formula	symmetry	case	functional	remark	total magnetic moment per atom [μ_B/atom]
FeNi3B2	Fmm2	+3% uniaxial strain along [010], other dimensions held	DFT-LDA	not the ground state	0.32